Computed values

Compound, Space group, System, Functional, Remark, Result
β-ZrF4(100) + 1 ZrF4 unit, -, "ligand transfer F* + AlCl(CH3)2 → Cl* + AlF(CH3)2, which hands Cl to the added Zr atom (originally bonded to 6 F), 1.54 nm² cell", r²SCAN+rVV10, the saddle may be that of another motion, Cl-Zr distance at the transition state (a bond that the reaction forms) 2.40 Å; Al-F distance at the transition state (a bond that the reaction forms) 1.82 Å; Al-Cl distance at the transition state (a bond that the reaction breaks) 3.30 Å; lower bound on the transition state's imaginary frequency 28 cm-1
α-cristobalite SiO2(101) with 4.9 single silanols per nm², -, "O atom (in C4H10AlO3; bonded to O and C; accepting an H bond from O) of the adsorbed product of the step O-AlEt2* + O3 → O-AlEt(CH2CH2-OOOH)* (earlier: AlEt3 monomer binds at O-H and loses Et as C2H6), coverage 0.61 per nm²", PBEsol ΔSCF on r²SCAN+rVV10 geometries, "its lab check passed, but had no case like this; the product may have lower forms; less sure, as electrons probably drifted into a level that the hole pulls down", "core-level O 1s binding energy (from the vacuum level of the adsorbate-free surface, calibrated to one measured line) 538.86 eV; core-level O 1s binding-energy shift (relative to the substrate's own line) 0.92 eV"
diamond-cubic Ge, -, "substitutional Pd (Pd_Ge), at the measured lattice, charge 0, atom: Ge with 1 Pd at 2.38 Å and 3 Ge at 2.40 to 2.46 Å, 2.4 Å from the defect", r²SCAN ΔSCF, such values missed their lab check; the ground state's spin is unsure; one k-point can split like atoms by about 0.3 eV, core-level Ge 2p binding-energy shift (relative to the perfect crystal) -0.70 eV; initial-state part of the Ge 2p shift (relative to the perfect crystal) -0.61 eV; final-state (screening) part of the Ge 2p shift (relative to the perfect crystal) -0.09 eV
bixbyite In2O3, -, "substitutional Co on the In site (Co_In), on the In site with 6 O neighbours at a mean 2.18 Å, net spin 1 μB at charge +1 and 2 μB at charge 0, in a metastable form at charge 0", r2SCAN, "a lower electronic state was found; such barriers missed their lab check, and real ones can be far lower", classical capture barrier from the configuration-coordinate curves (electron capture at charge +1) 0.05 eV; Marcus capture barrier (electron capture at charge +1) 0.04 eV
wurtzite AlN, P6_3mc, "Au at an interstitial site (Au_i), charge +1, no free-carrier scattering, 1e20 defects/cm³", r²SCAN + T-matrix and Boltzmann transport, "this method missed its lab check on dopants that give free carriers; the defect's scattering is probably a little low; rough, as an atom is too loosely held to be harmonic", lattice thermal conductivity at 300 K (perpendicular to c) 84.0 W/(m K); lattice thermal conductivity at 300 K (along c) 88.8 W/(m K)
amorphous Ti38B25N37 with one Ti atom replaced by Sb, -, mean over sites, RPBE on r²SCAN geometries, not checked against measurements; a learned potential made the glass; sites were chosen for an easy hop of the host's atom, barrier to hop into a neighbouring Ti vacancy 0.83 eV
Cl diffusion along the Σ5(310)[001] STGB in fcc Ag, -, -, r2SCAN, this method missed its lab check, "activation energy including any defect formation (along [001]) 0.63 eV; activation energy including any defect formation (along [1-30]) 0.86 eV; activation energy in the easiest direction minus the bulk's -0.52 eV; activation energy in the easiest direction minus the bulk's, plus the segregation energy -1.17 eV"
bare Ru(10-10), -, "recoil ejection of Ru from the surface, kick 50° from the outward normal at a random open azimuth to the Ru atom, which has 8 Ru-Ru bonds to the surface and is outermost, 0.92 nm² cell at 0 K", r²SCAN+rVV10 on r²SCAN geometries, the same calculation in r2SCAN missed its lab check on differences between elements' cohesive energies; r2SCAN probably overstates the slab's magnetism, frozen-atom removal energy (to take neutral Ru far away with every atom frozen) 8.08 eV
NiSi, Pnma, "Cd migration by the vacancy mechanism, on Si's site, paired with a vacancy of Si, axes b < a < c, rich limits set by the pure elements or spontaneous vacancies, ignoring other compounds", optB86b-vdW on r²SCAN geometries, the same calculation in r2SCAN missed its lab check; an upper bound; diffusion in real samples may be far faster, activation energy of diffusion with equilibrium vacancies (Ni-rich) 2.24 eV; activation energy of diffusion with equilibrium vacancies (Si-rich) 3.22 eV
the aqueous oxidation of the Ge-H bond of GeH2(GeH3)-H (a cluster model of germanium) by H2O2 with HCl, -, "3 further explicit waters, etchant at 1 mol/L, its parts already together, one-step oxidation", ωB97M-V/SMD//B3LYP-D4, "this method missed its lab check; B3LYP-D4 and ωB97M-V disagree, so the saddle may be misplaced; probably too high, as this functional overestimates saddles with a long O-O bond; ωB97M-V's barriers for Ge and SiGe are far above those from measured etch rates", gas-phase electronic part of the Gibbs energy barrier at 25 °C 78.3 kJ/mol; continuum solvation part of the Gibbs energy barrier at 25 °C 11.7 kJ/mol; zero-point part of the Gibbs energy barrier at 25 °C -6.4 kJ/mol; thermal enthalpy part of the Gibbs energy barrier at 25 °C 2.9 kJ/mol; entropic (-TΔS) part of the Gibbs energy barrier at 25 °C 42.7 kJ/mol
t-phase Hf0.75Zr0.25O2 (P42/nmc) with 6.25% Al (cation-site basis) and 1.56% compensating O vacancies (O-site basis), -, "stress-free, one quasi-random Hf23Zr7Al2O63 cell", HSE06 on r²SCAN+rVV10 geometries, "not checked against measurements; the tetragonal cell is distorted, and is tetragonal only on average", computed band gap (counting any defect levels) 5.8 eV
interstitial H in amorphous In-Ga-Sn-Zn oxide (In:Ga:Sn:Zn = 2:1:1:2), -, mean over O sites bonded to 1 In + 1 Ga + 1 Sn, r2SCAN, a learned potential made the glass; not checked against measurements, energy relative to the average O site (charge +1) 0.04 eV
"amorphous multicomponent oxide with In, Ga and Zn cations in a mole ratio of 2:1:2", -, "In atom (bonded to 4 O; 3.82 Å from the defect) at an O vacancy (charge 0; the missing O was bonded to 1 In, 1 Ga and 1 Zn; nearest metals Ga at 1.7 Å, Zn at 1.8 Å, Zn at 2.6 Å, In at 2.9 Å and Ga at 3.7 Å)", LAK on r²SCAN geometries, "such values missed their lab check, which had only other elements; a learned potential made the glass", quadrupole coupling C_Q of ¹¹⁵In 207 MHz
CoAl, Pm-3m, "randomly placed interstitial O atoms, 6.1 per 100 lattice sites, begun with parallel moments, atoms at rest, averaged over directions, two spin channels in parallel", LDA + Kubo-Greenwood on PBEsol geometries, not checked against measurements; spin mixing could raise it; the interstitials may not be on their most stable site; another site could change it twofold or more; not fully relaxed, residual resistivity 164 μΩ cm; residual resistivity per defect concentration 27 μΩ cm per % of sites
cubic Y2O3, Ia-3, "Fe on Y's site, charge +1, spin 2, on the Y site with 6 O at a mean 2.28 Å, about Ci symmetry, nucleus: Y with 6 O at 2.25 to 2.43 Å, 3.48 Å from the atom with the most spin, mean of 2 alike", DD-PBE0 on HSE06 geometries, -, net spin on the atom (in its Voronoi cell) 0.002 electrons
tin adatom on rhenium (0001), -, -, PBEsol, the same calculation in r2SCAN+rVV10 missed its lab check on barriers, hopping diffusion barrier in the easiest direction 0.123 eV
monoclinic ZrO2, P2_1/c, "Si–Ga complex (Si_Zr–Ga_Zr), charge 0, spin 1/2, about C1 symmetry, nucleus: O with 1 Si at 1.64 Å, 1 Ga at 2.04 Å and 1 Zr at 2.19 Å, 4.25 Å from the atom with the most spin", HSE06, "a lower, rearranged state exists", principal ¹⁷O hyperfine value (smallest in size) 0.20 MHz; principal ¹⁷O hyperfine value (middle in size) 0.28 MHz; principal ¹⁷O hyperfine value (largest in size) -11.0 MHz; core-polarization part of the isotropic ¹⁷O hyperfine coupling 3.01 MHz
diamond cubic Si, -, "Ge–Au complex (Ge_Si–Au_Si), charge +1, spin 1, about Cs symmetry, nucleus: Si with 4 Si at 2.35 to 2.36 Å, 5.87 Å from the atom with the most spin", HSE06, the ground state is unsure; the isotropic part lacks core polarization, principal ²⁹Si hyperfine value (smallest in size) -4.80 MHz; principal ²⁹Si hyperfine value (middle in size) -5.04 MHz; principal ²⁹Si hyperfine value (largest in size) -10.6 MHz
OH-terminated amorphous Al2O3 (7.2 OH nm⁻²), -, "F atom (bonded to Al of the surface) of reacted SF4 (split into F2OS (with O from the slab, with no bond to the surface), HF (with H from the slab, with no bond to the surface) and F (on Al)), coverage 0.90 per nm²", HSE06 ΔSCF on r²SCAN+rVV10 geometries, "not checked against measurements; one small patch, and a learned potential made the glass; the surface is metastable, as it has a lower form; other products may be lower", "core-level F 1s binding-energy shift (relative to F bonded to S in gaseous SF4, a mean over 4 such atoms) -3.95 eV"
the reaction WF6(g) + 3 HCOOH(g) → W(s) + 3 CO2(g) + 6 HF(g), -, -, rev-vdW-DF2, "this method missed its lab check, putting depositions too far uphill", electronic reaction energy 2.80 eV; reaction free energy with each gas at 1 bar (200 °C) -0.54 eV; reaction free energy with each gas at 1 bar (300 °C) -1.20 eV; reaction free energy with each gas at 1 bar (400 °C) -1.85 eV
HfSiO4, I4_1/amd, "Si–Si complex (Si_Hf–Si_Hf), charge +3, spin 3/2, about C1 symmetry, nucleus: O with 1 Si at 1.71 Å and 1 Hf at 2.33 Å, 3.05 Å from the atom with the most spin", HSE06, -, principal ¹⁷O hyperfine value (smallest in size) 23.8 MHz; principal ¹⁷O hyperfine value (middle in size) 27.1 MHz; principal ¹⁷O hyperfine value (largest in size) -103 MHz; core-polarization part of the isotropic ¹⁷O hyperfine coupling 37.1 MHz
wurtzite GaN, -, "F–Mn complex (F_i–Mn_Ga), charge -1, spin 2, about Cs symmetry, nucleus: Ga with 4 N at 1.89 to 1.96 Å, 3.23 Å from the atom with the most spin, mean of 2 alike", DD-PBE0 on HSE06 geometries, the isotropic part lacks core polarization, isotropic ⁶⁹Ga hyperfine coupling a 9.47 MHz; axial ⁶⁹Ga hyperfine coupling b (A∥ = a + 2b) 0.75 MHz
gaseous Ru(OOH)Cl3, -, -, PBE0-D3(BJ)//ωB97X-D3(BJ), -, energy of the triplet relative to the singlet 11.4 kJ/mol
amorphous In-Ga-Zn oxide (In:Ga:Zn = 2:1:3), -, "O atom (bonded to 2 Ga and 1 Zn; 3.83 Å from the defect) at interstitial H (charge -1; as a hydroxyl; nearest metals Zn at 2.5 Å, Zn at 2.6 Å, Zn at 2.6 Å, Ga at 2.7 Å and In at 2.7 Å)", r2SCAN, "such values missed their lab check; a learned potential made the glass; it may ionize in a larger cell; metals trap two of the electrons, and in HSE06 such forms are almost never as stable as charge +1", quadrupole coupling C_Q of ¹⁷O 3.75 MHz; field-gradient asymmetry η 0.47